Formula & Symmetry & System & Theory & Remark & Result \\
\hline
SnNb2O6 & C2/c & (110) surface, ending in O over Sn, half a plane of O, Nb, 2 O and O, from the bulk band edges & r²SCAN & - & electron affinity 3.82 eV \\
alpha-Al$_2$O$_3$ & R-3c & C–Si defect pair (C$_\text{Al}$–Si$_\text{Al}$) & r²SCAN & C_Al–Si_Al(-2) has rearranged away from the named sites; the host may rearrange around C_Al–Si_Al(-2); the host may rearrange around C_Al(-3) & binding energy (positive if they attract) (C_Al(-3) + Si_Al(+1) → C_Al–Si_Al(-2)) 1.94 eV \\